Relaxed structures from a DFT study of Zr(NMe2)4 adsorbed on amorphous HfO2 with 6.7 F per nm²

They can include metastable forms and reference structures, such as a clean host or a free molecule. Learned potentials proposed many of the starting structures, and made any amorphous part.

A slab (C8F8H30Hf28N4O55Zr), relaxed in r2SCAN+rVV10 with the first 49 atoms held:
134
Lattice="11.0452 0 0 -0.3012 10.8186 0 0 0 37" pbc="T T F"
H 3.936 6.808 5
O 4.146 7.473 5.655
H 0.503 1.544 6.021
H 2.618 3.776 6.006
O 1.034 0.885 6.479
O 1.971 3.436 6.627
H 6.892 8.544 6.691
O 1.544 9.102 6.869
O 9.528 8.735 7.066
Hf 3.057 7.979 7.209
H 4.377 10.627 7.22
O 2.018 6.307 7.3
O 4.565 9.685 7.311
O 6.901 8.257 7.61
Hf -0.088 9.996 7.559
O 10.165 4.413 7.75
Hf 2.333 1.742 7.914
O 4.261 1.958 7.916
Hf 1.026 4.792 7.981
H 6.879 6.044 7.958
O 9.872 0.572 8.287
O 6.962 5.309 8.578
O 7.571 2.533 8.751
Hf 8.725 8.243 8.782
O 1.72 0.124 8.932
Hf 5.617 9.168 9.042
O 1.548 3.061 9.13
Hf 8.717 4.309 9.109
O 3.958 7.954 9.117
Hf 5.618 2.347 9.356
O 9.403 6.454 9.389
O 10.53 9.066 9.431
O 5.564 0.263 9.567
Hf 8.797 1.012 9.78
O 7.66 9.826 9.836
O 0.983 5.385 9.872
O 5.046 4.194 9.951
O 6.887 7.56 9.973
O 9.74 2.813 10.215
Hf 6.206 5.764 10.69
O 1.466 8.172 10.661
Hf 0.733 10.249 10.7
Hf -0.152 6.857 10.828
Hf 0.517 3.438 10.92
O 7.726 4.499 10.956
O 4.279 2.079 11.061
O 6.846 1.814 11.203
Hf 3.387 7.977 11.179
O 5.192 9.052 11.168
O 9.967 0.177 11.24
O 0.991 1.5 11.343
O 4.184 6.147 11.369
O 10.293 5.045 11.602
O 2.788 10.193 11.575
Hf 5.172 0.312 11.667
Hf 4.033 3.949 11.822
O 9.399 8.112 11.808
Hf 7.376 8.732 11.754
O 2.048 4.109 12.185
O 6.852 6.851 12.39
Hf 7.371 3.17 12.621
O 6.695 10.462 12.567
O 5.773 4.391 12.671
O 0.426 9.887 12.711
O 0.403 6.853 12.924
Hf 10.739 1.067 12.963
O -0.052 3.149 13.231
O 2.963 8.104 13.238
O 8.804 1.783 13.292
O 4.422 0.185 13.563
O 3.788 2.777 13.585
Hf 10.301 5.122 13.583
O 8.315 4.732 13.736
Hf 10.133 8.595 13.742
Hf 2.231 10.118 13.718
O 7.898 8.652 13.934
O 1.512 1.197 14.013
Hf 1.908 3.298 14.119
O 6.452 1.903 14.171
Hf 7.513 6.612 14.227
Hf 7.872 0.258 14.266
O 9.557 10.495 14.277
O 3.3 5.252 14.383
Hf 1.882 6.87 14.399
O 9.5 6.803 14.628
O 0.839 5.022 14.848
F 5.514 7.204 14.775
O 0.922 8.61 14.871
Hf 4.614 1.618 15.008
H 8.767 3.108 15.553
F 6.024 10.566 15.618
F 2.922 10.785 15.587
F 5.155 3.656 15.714
Hf 4.634 5.613 15.746
F 2.787 2.668 15.894
F 6.796 5.576 15.896
H 10.672 1.432 16.115
F 3.162 7.145 16.058
N 8.579 1.171 16.423
C 8.363 2.632 16.453
H 7.299 2.893 16.462
H 9.919 10.677 16.736
C 9.979 0.918 16.794
N 5.02 1.318 17.342
H 8.848 3.08 17.326
H 4.206 10.066 17.304
F 4.341 5.468 17.635
H 6.669 7.251 17.584
H 5.216 8.267 17.609
Zr 6.998 0.406 17.693
H 10.179 1.283 17.811
H 8.877 8.294 17.833
C 4.366 0.13 17.928
H 3.286 0.27 18.019
H 5.328 3.315 17.999
H 3.658 2.777 18.063
C 6.169 8.078 18.103
N 7.004 9.259 18.108
C 4.693 2.462 18.215
C 8.358 8.956 18.542
H 8.954 9.869 18.642
H 7.372 3.291 18.926
H 4.449 10.753 18.949
H 5.954 7.723 19.121
H 4.826 2.192 19.268
N 7.47 1.262 19.515
H 8.364 8.462 19.524
C 7.586 2.681 19.802
H 8.598 2.935 20.15
H 6.885 2.985 20.592
H 7.258 10.259 20.572
C 7.696 0.508 20.738
H 8.71 0.671 21.132
H 6.993 0.82 21.524

A slab (C8F8H30Hf28N4O55Zr), relaxed in r2SCAN+rVV10 with the first 49 atoms held:
134
Lattice="11.0452 0 0 -0.3012 10.8186 0 0 0 37" pbc="T T F"
H 3.936 6.808 5
O 4.146 7.473 5.655
H 0.503 1.544 6.021
H 2.618 3.776 6.006
O 1.034 0.885 6.479
O 1.971 3.436 6.627
H 6.892 8.544 6.691
O 1.544 9.102 6.869
O 9.528 8.735 7.066
Hf 3.057 7.979 7.209
H 4.377 10.627 7.22
O 2.018 6.307 7.3
O 4.565 9.685 7.311
O 6.901 8.257 7.61
Hf -0.088 9.996 7.559
O 10.165 4.413 7.75
Hf 2.333 1.742 7.914
O 4.261 1.958 7.916
Hf 1.026 4.792 7.981
H 6.879 6.044 7.958
O 9.872 0.572 8.287
O 6.962 5.309 8.578
O 7.571 2.533 8.751
Hf 8.725 8.243 8.782
O 1.72 0.124 8.932
Hf 5.617 9.168 9.042
O 1.548 3.061 9.13
Hf 8.717 4.309 9.109
O 3.958 7.954 9.117
Hf 5.618 2.347 9.356
O 9.403 6.454 9.389
O 10.53 9.066 9.431
O 5.564 0.263 9.567
Hf 8.797 1.012 9.78
O 7.66 9.826 9.836
O 0.983 5.385 9.872
O 5.046 4.194 9.951
O 6.887 7.56 9.973
O 9.74 2.813 10.215
Hf 6.206 5.764 10.69
O 1.466 8.172 10.661
Hf 0.733 10.249 10.7
Hf -0.152 6.857 10.828
Hf 0.517 3.438 10.92
O 7.726 4.499 10.956
O 4.279 2.079 11.061
O 6.846 1.814 11.203
Hf 3.387 7.977 11.179
O 5.192 9.052 11.168
O 9.966 0.177 11.241
O 0.99 1.499 11.342
O 4.184 6.147 11.368
O 10.294 5.045 11.602
O 2.787 10.192 11.576
Hf 5.173 0.312 11.668
Hf 4.033 3.949 11.822
O 9.399 8.111 11.808
Hf 7.376 8.733 11.754
O 2.049 4.109 12.185
O 6.849 6.852 12.39
Hf 7.37 3.171 12.619
O 6.697 10.463 12.566
O 5.772 4.393 12.672
O 0.424 9.886 12.711
O 0.404 6.853 12.925
Hf 10.74 1.067 12.963
O -0.05 3.149 13.23
O 2.964 8.102 13.239
O 8.806 1.787 13.291
O 4.423 0.18 13.565
O 3.789 2.776 13.585
Hf 10.303 5.122 13.583
O 8.316 4.733 13.733
Hf 10.132 8.594 13.743
Hf 2.23 10.117 13.717
O 7.9 8.651 13.933
O 1.514 1.196 14.009
Hf 1.909 3.297 14.119
O 6.448 1.904 14.164
Hf 7.512 6.612 14.226
Hf 7.875 0.263 14.263
O 9.558 10.496 14.28
O 3.302 5.251 14.384
Hf 1.883 6.868 14.4
O 9.5 6.801 14.629
O 0.84 5.022 14.848
F 5.517 7.205 14.786
O 0.923 8.608 14.871
Hf 4.612 1.614 15.007
H 8.603 3.171 15.553
F 6.041 10.568 15.619
F 2.917 10.783 15.587
F 5.147 3.649 15.726
Hf 4.636 5.61 15.749
F 2.784 2.663 15.893
F 6.796 5.564 15.889
H 10.637 1.608 16.046
F 3.162 7.138 16.063
N 8.578 1.212 16.404
C 8.277 2.656 16.462
H 7.199 2.855 16.525
H 10.306 0.002 16.663
C 9.998 1.042 16.738
N 5.019 1.29 17.34
H 8.771 3.123 17.322
H 4.269 10.024 17.257
H 6.759 7.278 17.55
F 4.358 5.469 17.64
Zr 7.021 0.423 17.691
H 5.28 8.239 17.741
H 8.955 8.389 17.697
H 10.203 1.415 17.751
C 4.409 0.069 17.903
H 3.327 0.172 18.013
H 5.227 3.295 18.014
H 3.59 2.666 18.092
C 6.282 8.074 18.138
N 7.071 9.284 18.104
C 4.643 2.406 18.23
C 8.461 9.027 18.444
H 9.03 9.961 18.512
H 7.267 3.318 18.936
H 4.509 10.678 18.917
H 6.177 7.684 19.16
H 4.801 2.133 19.279
H 8.551 8.529 19.42
N 7.5 1.293 19.504
C 7.545 2.715 19.799
H 8.551 3.023 20.116
H 7.438 10.292 20.542
H 6.854 2.972 20.615
C 7.817 0.547 20.712
H 8.834 0.77 21.068
H 7.128 0.81 21.526

A slab (C8F8H30Hf28N4O55Zr), relaxed in r2SCAN+rVV10 with the first 49 atoms held:
134
Lattice="11.0452 0 0 -0.3012 10.8186 0 0 0 37" pbc="T T F"
H 3.936 6.808 5
O 4.146 7.473 5.655
H 0.503 1.544 6.021
H 2.618 3.776 6.006
O 1.034 0.885 6.479
O 1.971 3.436 6.627
H 6.892 8.544 6.691
O 1.544 9.102 6.869
O 9.528 8.735 7.066
Hf 3.057 7.979 7.209
H 4.377 10.627 7.22
O 2.018 6.307 7.3
O 4.565 9.685 7.311
O 6.901 8.257 7.61
Hf -0.088 9.996 7.559
O 10.165 4.413 7.75
Hf 2.333 1.742 7.914
O 4.261 1.958 7.916
Hf 1.026 4.792 7.981
H 6.879 6.044 7.958
O 9.872 0.572 8.287
O 6.962 5.309 8.578
O 7.571 2.533 8.751
Hf 8.725 8.243 8.782
O 1.72 0.124 8.932
Hf 5.617 9.168 9.042
O 1.548 3.061 9.13
Hf 8.717 4.309 9.109
O 3.958 7.954 9.117
Hf 5.618 2.347 9.356
O 9.403 6.454 9.389
O 10.53 9.066 9.431
O 5.564 0.263 9.567
Hf 8.797 1.012 9.78
O 7.66 9.826 9.836
O 0.983 5.385 9.872
O 5.046 4.194 9.951
O 6.887 7.56 9.973
O 9.74 2.813 10.215
Hf 6.206 5.764 10.69
O 1.466 8.172 10.661
Hf 0.733 10.249 10.7
Hf -0.152 6.857 10.828
Hf 0.517 3.438 10.92
O 7.726 4.499 10.956
O 4.279 2.079 11.061
O 6.846 1.814 11.203
Hf 3.387 7.977 11.179
O 5.192 9.052 11.168
O 9.967 0.178 11.241
O 0.991 1.5 11.343
O 4.184 6.147 11.369
O 10.294 5.045 11.603
O 2.787 10.192 11.575
Hf 5.172 0.312 11.667
Hf 4.033 3.949 11.823
O 9.399 8.112 11.808
Hf 7.375 8.732 11.754
O 2.048 4.108 12.186
O 6.851 6.85 12.391
Hf 7.371 3.171 12.62
O 6.696 10.462 12.565
O 5.773 4.391 12.671
O 0.425 9.886 12.711
O 0.403 6.853 12.925
Hf 10.739 1.067 12.964
O -0.051 3.149 13.231
O 2.963 8.103 13.239
O 8.806 1.785 13.294
O 4.421 0.185 13.561
O 3.789 2.776 13.585
Hf 10.302 5.121 13.584
O 8.315 4.731 13.738
Hf 10.132 8.594 13.742
Hf 2.231 10.117 13.716
O 7.898 8.652 13.934
O 1.513 1.196 14.012
Hf 1.909 3.296 14.12
O 6.451 1.904 14.166
Hf 7.511 6.612 14.229
Hf 7.872 0.259 14.262
O 9.557 10.495 14.277
O 3.303 5.252 14.384
Hf 1.883 6.869 14.399
O 9.499 6.802 14.629
O 0.84 5.022 14.848
F 5.515 7.205 14.785
O 0.922 8.608 14.871
Hf 4.616 1.614 15.008
H 8.669 3.117 15.579
F 6.013 10.567 15.602
F 2.922 10.783 15.585
F 5.152 3.652 15.718
Hf 4.633 5.61 15.75
F 2.788 2.663 15.895
F 6.795 5.57 15.896
H 10.644 1.506 16.103
F 3.161 7.142 16.06
N 8.568 1.159 16.424
C 8.304 2.612 16.479
H 7.232 2.838 16.515
H 9.96 10.722 16.695
C 9.979 0.951 16.777
N 5.023 1.301 17.346
H 8.791 3.063 17.35
H 4.211 10.05 17.296
F 4.324 5.449 17.635
H 6.58 7.202 17.594
Zr 6.991 0.363 17.686
H 5.14 8.229 17.729
H 8.815 8.236 17.669
H 10.175 1.304 17.799
C 4.365 0.112 17.923
H 3.285 0.248 18.006
H 5.332 3.296 18.007
H 3.663 2.758 18.075
C 6.129 8.036 18.146
N 6.971 9.21 18.08
C 4.699 2.441 18.224
C 8.351 8.899 18.414
H 8.958 9.81 18.471
H 4.441 10.731 18.946
H 7.352 3.218 18.993
H 5.995 7.686 19.179
H 4.835 2.168 19.276
H 8.428 8.406 19.393
N 7.483 1.174 19.524
C 7.597 2.586 19.846
H 8.616 2.838 20.172
H 7.316 10.145 20.528
C 7.746 0.39 20.72
H 6.917 2.862 20.664
H 8.767 0.555 21.095
H 7.059 0.672 21.531

A slab (C8F8H30Hf28N4O55Zr), relaxed in r2SCAN+rVV10 with the first 49 atoms held:
134
Lattice="11.0452 0 0 -0.3012 10.8186 0 0 0 37" pbc="T T F"
H 3.936 6.808 5
O 4.146 7.473 5.655
H 0.503 1.544 6.021
H 2.618 3.776 6.006
O 1.034 0.885 6.479
O 1.971 3.436 6.627
H 6.892 8.544 6.691
O 1.544 9.102 6.869
O 9.528 8.735 7.066
Hf 3.057 7.979 7.209
H 4.377 10.627 7.22
O 2.018 6.307 7.3
O 4.565 9.685 7.311
O 6.901 8.257 7.61
Hf -0.088 9.996 7.559
O 10.165 4.413 7.75
Hf 2.333 1.742 7.914
O 4.261 1.958 7.916
Hf 1.026 4.792 7.981
H 6.879 6.044 7.958
O 9.872 0.572 8.287
O 6.962 5.309 8.578
O 7.571 2.533 8.751
Hf 8.725 8.243 8.782
O 1.72 0.124 8.932
Hf 5.617 9.168 9.042
O 1.548 3.061 9.13
Hf 8.717 4.309 9.109
O 3.958 7.954 9.117
Hf 5.618 2.347 9.356
O 9.403 6.454 9.389
O 10.53 9.066 9.431
O 5.564 0.263 9.567
Hf 8.797 1.012 9.78
O 7.66 9.826 9.836
O 0.983 5.385 9.872
O 5.046 4.194 9.951
O 6.887 7.56 9.973
O 9.74 2.813 10.215
Hf 6.206 5.764 10.69
O 1.466 8.172 10.661
Hf 0.733 10.249 10.7
Hf -0.152 6.857 10.828
Hf 0.517 3.438 10.92
O 7.726 4.499 10.956
O 4.279 2.079 11.061
O 6.846 1.814 11.203
Hf 3.387 7.977 11.179
O 5.192 9.052 11.168
O 9.968 0.177 11.241
O 0.992 1.501 11.344
O 4.185 6.147 11.368
O 10.293 5.045 11.603
O 2.789 10.193 11.577
Hf 5.172 0.311 11.667
Hf 4.032 3.949 11.821
O 9.402 8.113 11.803
Hf 7.376 8.731 11.753
O 2.047 4.108 12.184
O 6.85 6.85 12.394
Hf 7.37 3.172 12.62
O 6.696 10.463 12.559
O 5.771 4.388 12.672
O 0.428 9.889 12.711
O 0.402 6.854 12.923
Hf 10.743 1.068 12.965
O -0.05 3.15 13.233
O 2.964 8.103 13.238
O 8.807 1.787 13.285
O 4.426 0.183 13.565
O 3.786 2.774 13.584
Hf 10.299 5.123 13.584
O 8.312 4.736 13.739
Hf 10.134 8.596 13.737
Hf 2.233 10.117 13.719
O 7.904 8.658 13.921
O 1.515 1.197 14.014
Hf 1.906 3.301 14.119
O 6.449 1.894 14.175
Hf 7.513 6.617 14.234
Hf 7.88 0.261 14.256
O 9.565 10.498 14.285
O 3.298 5.25 14.373
Hf 1.88 6.87 14.398
O 9.501 6.807 14.627
O 0.837 5.024 14.848
F 5.513 7.212 14.784
O 0.924 8.611 14.868
Hf 4.606 1.619 15.007
H 8.742 3.119 15.563
F 6.065 10.522 15.619
F 2.93 10.787 15.588
F 5.149 3.653 15.708
Hf 4.63 5.612 15.739
F 2.786 2.667 15.895
F 6.785 5.576 15.899
F 3.157 7.136 16.055
H 10.66 1.448 16.159
N 8.562 1.169 16.406
C 8.326 2.626 16.449
H 7.259 2.873 16.441
C 9.953 0.937 16.826
H 7.454 7.773 16.815
H 8.443 9.238 16.8
H 9.915 10.7 16.797
H 8.788 3.068 17.337
N 5.017 1.312 17.373
H 4.213 10.047 17.399
C 7.893 8.553 17.459
F 4.343 5.47 17.628
Zr 6.987 0.377 17.681
H 10.116 1.318 17.843
C 4.317 0.146 17.958
H 3.234 0.286 17.956
H 5.306 3.325 17.983
H 3.642 2.773 18.067
H 8.635 8.062 18.105
C 4.681 2.471 18.22
N 6.869 9.242 18.21
H 5.528 7.609 18.4
H 7.278 3.276 18.932
H 4.624 0.014 19.011
C 6.079 8.336 19.013
H 4.82 2.223 19.278
N 7.515 1.245 19.48
H 5.352 8.886 19.613
H 6.714 7.764 19.703
C 7.587 2.665 19.779
H 8.61 2.961 20.053
H 7.556 10.243 20.482
H 6.937 2.926 20.627
C 7.896 0.496 20.67
H 8.917 0.752 20.987
H 7.23 0.728 21.514

A slab (C8F8H30Hf28N4O55Zr), relaxed in r2SCAN+rVV10 with the first 49 atoms held:
134
Lattice="11.0452 0 0 -0.3012 10.8186 0 0 0 37" pbc="T T F"
H 3.936 6.808 5
O 4.146 7.473 5.655
H 0.503 1.544 6.021
H 2.618 3.776 6.006
O 1.034 0.885 6.479
O 1.971 3.436 6.627
H 6.892 8.544 6.691
O 1.544 9.102 6.869
O 9.528 8.735 7.066
Hf 3.057 7.979 7.209
H 4.377 10.627 7.22
O 2.018 6.307 7.3
O 4.565 9.685 7.311
O 6.901 8.257 7.61
Hf -0.088 9.996 7.559
O 10.165 4.413 7.75
Hf 2.333 1.742 7.914
O 4.261 1.958 7.916
Hf 1.026 4.792 7.981
H 6.879 6.044 7.958
O 9.872 0.572 8.287
O 6.962 5.309 8.578
O 7.571 2.533 8.751
Hf 8.725 8.243 8.782
O 1.72 0.124 8.932
Hf 5.617 9.168 9.042
O 1.548 3.061 9.13
Hf 8.717 4.309 9.109
O 3.958 7.954 9.117
Hf 5.618 2.347 9.356
O 9.403 6.454 9.389
O 10.53 9.066 9.431
O 5.564 0.263 9.567
Hf 8.797 1.012 9.78
O 7.66 9.826 9.836
O 0.983 5.385 9.872
O 5.046 4.194 9.951
O 6.887 7.56 9.973
O 9.74 2.813 10.215
Hf 6.206 5.764 10.69
O 1.466 8.172 10.661
Hf 0.733 10.249 10.7
Hf -0.152 6.857 10.828
Hf 0.517 3.438 10.92
O 7.726 4.499 10.956
O 4.279 2.079 11.061
O 6.846 1.814 11.203
Hf 3.387 7.977 11.179
O 5.192 9.052 11.168
O 9.964 0.175 11.255
O 4.166 6.14 11.342
O 0.984 1.496 11.354
Hf 5.17 0.325 11.645
O 2.767 10.2 11.587
O 10.338 5.031 11.67
Hf 7.378 8.694 11.748
Hf 4.036 3.961 11.805
O 9.404 8.101 11.81
O 2.056 4.065 12.179
O 6.779 6.89 12.432
O 6.705 10.454 12.529
Hf 7.396 3.216 12.591
O 5.772 4.393 12.63
O 0.415 9.882 12.726
Hf 10.752 1.058 12.986
O 0.36 6.888 12.968
O 3.002 8.089 13.226
O 8.813 1.791 13.253
O -0.02 3.121 13.3
O 3.824 2.705 13.542
O 4.471 0.09 13.551
O 8.274 4.845 13.683
Hf 10.284 5.055 13.698
Hf 10.145 8.602 13.736
Hf 2.242 10.114 13.742
O 7.939 8.685 13.885
O 1.566 1.152 14.018
O 6.435 1.929 13.994
Hf 1.945 3.288 14.117
Hf 7.819 0.275 14.161
O 3.374 5.132 14.312
Hf 7.467 6.691 14.336
O 9.544 10.544 14.348
Hf 1.914 6.878 14.386
O 0.968 5.071 14.786
O 9.553 6.797 14.79
F 5.441 7.077 14.836
Hf 4.653 1.581 14.911
O 0.984 8.634 14.86
F 3.381 -0.001 15.656
F 6.451 0.171 15.718
H 9.036 2.174 15.692
H 7.796 3.438 15.734
F 6.694 5.248 15.685
Hf 4.607 5.402 15.762
F 2.859 2.623 15.868
F 5.181 3.39 15.913
H 0.191 2.523 16.077
N 9.791 4.081 16.129
F 3.153 6.974 16.074
C 8.709 3.095 16.204
H 9.329 8.829 16.247
N 7.737 7.446 16.591
H 7.773 9.573 16.623
C -0.091 3.395 16.699
H 0.776 4.041 16.791
C 8.421 8.714 16.842
Zr 9.485 6.08 17.024
H 5.818 8.185 17.129
H 8.495 2.81 17.242
H 0.111 9.001 17.259
C 6.567 7.461 17.475
F 4.109 5.131 17.597
H 6.109 6.476 17.565
H 10.727 2.975 17.689
N 0.138 6.941 17.739
H 1.689 8.364 17.668
C 0.623 8.3 17.912
H 8.715 8.814 17.9
H 7.085 4.37 17.973
H 1.944 5.867 18.098
C 0.952 6.019 18.532
H 6.848 7.732 18.5
H 0.465 5.046 18.637
N 8.662 5.496 18.824
C 7.469 4.676 18.948
H 0.498 8.623 18.956
H 7.672 3.763 19.524
H 6.663 5.213 19.468
H 1.085 6.412 19.549
C 9.074 5.955 20.138
H 9.93 6.626 20.071
H 8.258 6.495 20.64
H 9.347 5.113 20.792
